HfTi5In6 [Immm]
functional: hybrid DFT (HSE06)
computed VBM–CBM gap: 0.00 eV

RuCu3Al8 [Pm-3m], neutral Al-on-Cu antisite, 24-atom cell
functional: hybrid DFT (HSE06)
N(E) within ~0.4 eV of EF: 0.324 states/eV per atom

BaSrAu2Sn2 [Imm2]
functional: PET-MAD-S 1.6 (machine-learned potential)
remark: doubtful: the cell and its end members may not have kept one structure
ΔE_mix vs. P63/mmc BaAuSn and P63/mmc SrAuSn: 8.868 meV atom⁻¹

Ru2Ir2Co [R3m], (11-20) surface, 5.3 Å film
functional: DFT (PBEsol)
surface energy γ: 3.23 J/m^2

K2MgC2O6 [R-3m], silver at the magnesium position, 1 in 4
functional: WC
remark: doubtful: the moment doesn't fit the electron count, so bands are partly filled on this k-mesh
total spin magnetic moment of the cell: 0.749 μB
largest atomic spin magnetic moment: 0.251 μB

BiSbSe2Te [R3m], 2D sheet, 2 layers
functional: r2SCAN+D4
VBM depth below vacuum: 5.62 eV

Zn3SeTe2 [Cc]
functional: HISS+SOC
computed direct gap Eg,dir: 2.212 eV
orientationally averaged effective hole mass (harmonic average): 0.279 m0

RbGeF2Cl [P21/m], Te substituting for Cl, 1 in 6
functional: r2SCAN+D3(BJ)-ATM
substitutional energy: 3.13 eV

Fe2Pt [Fd-3m], Ni substituting for Pt, 1 in 8
functional: DFT (r2SCAN)
N(E) within ~0.4 eV of EF: 0.498 states/eV per atom
spin polarization near EF: -48.55 %
total spin magnetic moment of the cell: 47.87 μB
largest atomic spin magnetic moment: 2.844 μB

Li4SrBi2 [C2/m]
functional: hybrid DFT (HSE06)
onset energy of strong light absorption (abs. coeff. 10/μm): 2.108 eV
reflectance R at λ = 589 nm: 39.96 %
index of refraction at 589 nm: 4.386
imaginary part of the refractive index at 589 nm: 0.462
index of refraction at 193 nm: 0.831
imaginary part of the refractive index at 193 nm: 2.005

ordered Sc0.75In0.25N [Pmmn], (001) facet, 12.7 Å film
functional: PET-OMat-S (machine-learned potential)
surface energy γ: 1.60 J/m^2

wurtzite ZnS [P63mc], Cr substituting for Zn, 1 in 18
functional: DFT (r2SCAN)
substitutional energy: 1.16 eV

WSnS3Te [Imm2], (110) facet, 10.5 Å film
functional: DFT (r2SCAN)
average nearest-neighbour interatomic distance: 2.418 Å
slab thickness d between the centres of the outermost atoms: 8.736 Å
closest atom–atom distance: 2.250 Å

ordered Al0.25Ga0.75SbO4 [C2]
functional: SevenNet-l3i5 (machine-learned potential)
polycrystalline transverse sound velocity: 3.850 km s⁻¹
ΘD (elastic): 576.6 K

TaSi [P213], (001) surface, 10.0 Å film
functional: DFT (PBEsol)
N(E) within ~0.2 eV of EF: 0.457 states/eV per atom

Ca2MnI6 [R-3], 2D sheet, 2 layers
functional: r2SCAN+rVV10
average nearest-neighbour interatomic distance: 2.975 Å
out-of-plane distance between the outermost atoms: 10.40 Å
average layer-to-layer distance: 6.941 Å